Computed values

compound, space group, case, theory, remark, result
hydroxylated bixbyite Y2O3(111) slab with 3.1 OH_br per nm² plus 4.1 adsorbed HF per nm², -, "removal of one surface atom as H2O(g), 1.94 nm² cell", rev-vdW-DF2//r²SCAN+rVV10, not checked against measurements; an upper bound, "removal energy (at the easiest site found, with any ligands taken from the surface) 1.29 eV"
"AlN(0001), with NH2 on three in four of the top Al atoms and NH3 on the rest", -, "acetylacetone (enol) adsorbed, 1.00 nm² cell, gas at 10 Pa", transition-state theory on ωB97M-V//r²SCAN+rVV10, not checked against measurements; the polar slab has an unscreened field, "log10 of the equilibrium fractional coverage by the intact molecule, ignoring reactions (250 °C) -6.9"
an interstitial O2 molecule in amorphous In-Ga-Zn oxide (In:Ga:Zn = 2:3:1), -, "at a site beside a void where it rests at charge 0 as a triplet O2 molecule, with O bonded to In at 2.53 Å, and O bonded to no metal", HISS, "a learned potential made the glass; not checked against measurements, and a related check on crystals missed; one site in one model", transition level below conduction band (0/-2) 1.17 eV; transition level below conduction band (0/-1) 1.46 eV; transition level below conduction band (-1/-2) 0.88 eV
elementary step CH3OH* + O* ⟶ CH3O* + OH* on O-precovered Ru(0001) at 11.8 O per nm², -, 1.02 nm² cell, r²SCAN+rVV10//rev-vdW-DF2, the same calculation in rev-vdW-DF2 missed its lab check on clean surfaces' barriers, "activation barrier from the separately adsorbed reactants 0.58 eV; reverse activation barrier from the separately adsorbed products 0.57 eV; energy of the transition state less that on the clean surface, both relative to the gas 1.22 eV"
bare Al(111), -, "C atom (in C8H10O2Ru; bonded to 2 H, C and Ru; one of 2 alike) of the adsorbed product of the step Ru(dmbd)(CO)3 → Ru(dmbd)(CO)2* + CO* (dmbd = 2,3-dimethylbutadiene), coverage 0.91 per nm²", r²SCAN ΔSCF on r²SCAN+rVV10 geometries, not checked against measurements; the product may have lower forms, "core-level C 1s binding-energy shift (relative to C bonded to 2 H, C and Ru in gaseous Ru(dmbd)(CO)3, after adding the adsorbate-free surface's work function) -1.55 eV; initial-state part of the C 1s shift (relative to C bonded to 2 H, C and Ru in gaseous Ru(dmbd)(CO)3, after adding the adsorbate-free surface's work function) 0.59 eV; final-state (screening) part of the C 1s shift (relative to C bonded to 2 H, C and Ru in gaseous Ru(dmbd)(CO)3, after adding the adsorbate-free surface's work function) -2.14 eV"
cyclo[C(CH)CHCHCHCH] surface species on iridium (211), -, -, rev-vdW-DF2, -, shortest bond from adsorbate C to surface Ir 1.99 Å; longest C-C bond length within the adsorbate 1.50 Å
cubic GaAs, #216, "substitutional Tl on the Ga site at the (111) intrinsic stacking fault, charge 0, relative to its site in the bulk", r²SCAN (VASP), not checked against measurements, "site energy (0.4 Å from the fault's middle towards the cation face, in hexagonal stacking) -0.038 eV; site energy (2.9 Å from the fault's middle towards the anion face, in hexagonal stacking) -0.028 eV; site energy (3.7 Å from the fault's middle towards the cation face, in cubic stacking) -0.005 eV; site energy (10.2 Å from the fault's middle towards the cation face, in cubic stacking) 0.000 eV"
gas-phase reaction VI4 + H2O → VI3(OH) + HI, -, -, ωB97M-V//PBE0-D3(BJ), not checked against measurements, reaction enthalpy at 298 K -1.3 kJ/mol; Gibbs energy of reaction at 298 K and 1 bar -7 kJ/mol; Gibbs energy of reaction at 500 K and 1 bar -13 kJ/mol; Gibbs energy of reaction at 700 K and 1 bar -20 kJ/mol
clean α-Al2O3(0001) surface, -, "C atom (in C4H12NSi; bonded to 3 H and C; one of 2 alike) of reacted SiH3(NEt2) (split into C4H12NSi (on Al and O) and H (on Al)), coverage 0.73 per nm²", HSE06 ΔSCF on r²SCAN+rVV10 geometries, "its lab check passed, but had no case like this; other products may be lower", "core-level C 1s binding energy (from the vacuum level of the adsorbate-free surface, calibrated to one measured line) 290.03 eV"
amorphous InGaZnO_x (In/Ga/Zn molar ratio 5/1/3), -, "In atom (neighbours O at 2.04, 2.12, 2.23 and 2.28 Å; H at 1.86 Å; nearest metal Zn at 3.09 Å; 1.86 Å from the defect) at an O vacancy holding two H (charge 0; as two H on metals; the missing O was bonded to 3 In and 1 Zn; nearest metals In at 1.9 Å, In at 2.5 Å, In at 2.5 Å, Zn at 2.6 Å and In at 3.6 Å)", HSE06 ΔSCF on r²SCAN geometries, not checked against measurements; a learned potential made the glass, core-level In 3d binding-energy shift (relative to its element's mean in the defect-free film) 0.32 eV
cubic Ni2ZrAl, #225, r2SCAN structure, r²SCAN + SOC + Boltzmann transport with a constant mean free path, the same calculation in r2SCAN missed its lab check; the lattice has imaginary phonons at 295 K in one or more functionals, ordinary weak-field Hall coefficient at 295 K (negative if electron-like) 0.017 ×10⁻¹⁰ m³/C
SiHF3* → SiHF2* + F* on the Si-terminated (10-11) surface of hexagonal MoSi2, -, -, optB88-vdW//rev-vdW-DF2, the same calculation in rev-vdW-DF2 missed its lab check, activation barrier from the adsorbed reactant 1.01 eV; energy of the transition state relative to the gas-phase reactant 0.70 eV
gas-phase reaction InEt2(hmds) + HF → InEtF(hmds) + C2H6, -, hmds: bis(trimethylsilyl)amido, PBE0-D3(BJ), not checked against measurements; the barrier from the reactants' complex may be much higher, "activation enthalpy at 298 K (one step, from separated reactants) 9.4 kJ/mol; activation entropy at 298 K and 1 bar (one step, from separated reactants) -151 J/(mol K)"
the gas-phase reaction [ZnCl(OH)]2 → 2 ZnCl(OH), -, -, a collision-limit estimate on ωB97M(2)//PBE0-D3(BJ), not checked against measurements, log10 of an upper bound on the high-pressure rate constant in s⁻¹ (200 °C) -0.7; log10 of an upper bound on the high-pressure rate constant in s⁻¹ (300 °C) 2.6; log10 of an upper bound on the high-pressure rate constant in s⁻¹ (400 °C) 4.9
amorphous InGaZnO_x (In/Ga/Zn molar ratio 4/1/1), -, "In atom (bonded to 6 O at 2.15 to 2.25 Å), defect-free, quenched sample 4", r²SCAN with semicore states, "such values missed their lab check, which had only other elements; a learned potential made the glass", quadrupole coupling C_Q of ¹¹⁵In -149 MHz
tetragonal-phase (P4mm) PbTiO3(001) with SrO-terminated SrRuO3(001) top and bottom contacts shorted together, -, "17 cation planes thick, ending in TiO2, cubic perovskite SrRuO3 strained to fit the film, abrupt single-domain model, with Sn in place of all the outermost cations at its top interface, polarized away from the top interface", r²SCAN+rVV10, "not checked against measurements; sensitive to spin; carriers spilled into the film in r2SCAN+rVV10, so barriers and fields reflect a pinned band edge, not the interface", out-of-plane electric field in the film (negative if it opposes the polarization) -4.6 MV/cm
gas-phase dissociative electron attachment e⁻ + GeMe(OH) → Ge(OH) + CH3⁻, -, -, r²SCAN-D4//ωB97X-D3(BJ), not checked against measurements, thermochemical threshold energy at 0 K 2.73 eV
gas-phase ion-pair formation e⁻ + NbO(OMe)3 → Nb(OMe)3⁺ + O⁻ + e⁻, -, -, ωB97M-V//ωB97X-D3(BJ), not checked against measurements, thermochemical threshold energy at 0 K 11.83 eV
a-InGaZnO4 (cooling rate 3 K/ps), -, "O atom (bonded to 3 In and 1 Ga at 1.92 to 2.42 Å), defect-free, quenched sample 7", LAK on r²SCAN geometries, such values missed their lab check; a learned potential made the glass, quadrupole coupling C_Q of ¹⁷O -2.75 MHz
amorphous In-Ga-Zn oxide (In:Ga:Zn = 1:3:2), -, "O atom (bonded to 3 Ga and 1 Zn; 3.20 Å from the defect) at an O vacancy (charge 0; the missing O was bonded to 1 Ga and 3 Zn; nearest metals Zn at 1.4 Å, Ga at 1.6 Å, Zn at 2.0 Å, Zn at 2.0 Å and Ga at 3.1 Å)", r2SCAN, not checked against measurements; a learned potential made the glass; with the core hole its sign may differ, initial-state O 1s binding-energy shift (relative to its element's mean in the defect-free film) 0.64 eV; initial-state O 1s binding-energy shift (relative to the same atom without the defect) -0.20 eV
breaking of the Si-O bond of Si(OH)2F-OH with HF as the aqueous etchant, -, "3 further explicit waters, etchant at 1 mol/L, associative path", DLPNO-CCSD(T)/CBS//B3LYP-D4 plus ωB97M-V/SMD solvation, "this method missed its lab check; in ωB97M-V/SMD it lies below a neighboring minimum, so is no barrier from that side", "Gibbs energy of the second transition state relative to the separated reactants (H transfer, 25 °C) 25.2 kJ/mol"
gaseous RuO2Br⁺, -, "triplet, cation of: bromodioxoruthenium", r²SCAN-D4//ωB97X-D3(BJ), "the singlet is spin-contaminated, so the true gap may differ much; a ground state's spin is unsure", electronic energy of the singlet relative to the triplet 0.00 eV
bare β-Si3N4(0001), -, "reaction Hf(NEtMe)4 → Hf(NEtMe)3* + NEtMe* (dissociative adsorption), 1.50 nm² cell", transition-state theory on HSE06-D3(BJ)//r²SCAN+rVV10, r2SCAN+rVV10 missed its lab check on barriers, "log10 of the rate constant of crossing the barrier in s⁻¹ (from the adsorbed state, 100 °C) -1.7; log10 of the rate constant of crossing the barrier in s⁻¹ (from the adsorbed state, 200 °C) 1.4; log10 of the rate constant of crossing the barrier in s⁻¹ (from the adsorbed state, 300 °C) 3.4; log10 of the rate constant of crossing the barrier in s⁻¹ (from the adsorbed state, 400 °C) 4.8"
tetragonal W5Si3, #140, "random substitution of tungsten by silicon, 6.2 per 100 lattice sites, or 10% of the W sites", r²SCAN on PBEsol geometries, -, density of states at the Fermi level 0.49 states/(eV atom)